perovskite SrTiO3 with 6 Ba for Sr in 8 formula units, one quasi-random cell, stress-free by r²SCAN+rVV10 (remark: not checked against measurements) -> energy with respect to 0.25 SrTiO3 + 0.75 BaTiO3 in their perovskite phases 14.5 meV per formula unit
SrTiO3 (perovskite, 4 f.u. cell, 3 Ba in place of Sr), most stable of the configurations tested, unstressed by HSE06 on r²SCAN+rVV10 geometries (remark: not checked against measurements; a lower form of the perovskite cell exists) -> energy with respect to 0.25 SrTiO3 + 0.75 BaTiO3 in their perovskite phases 22.1 meV per formula unit